DFT results

Compound  Symmetry  Functional  Result
ordered Ba₀.₇₅Sr₀.₂₅Mg  No. 123  DFT (r2SCAN)  elastic constant (C11) 24.4 GPa; elastic constant (C12) 13.9 GPa; elastic constant (C13) 13.7 GPa; elastic constant (C33) 25.4 GPa; elastic constant (C44) 18.0 GPa; elastic constant (C66) 19.5 GPa
YTe  No. 194  r2SCAN+rVV10  formation energy -1.58 eV per atom
La6AsSe2S3  C2/m  r2SCAN+rVV10  formation energy -2.31 eV per atom
ScZr₃  No. 44  DFT (r2SCAN)  width of hyperbolic range 0.00 eV; mean interband ε2 from 800 to 2500 nm 44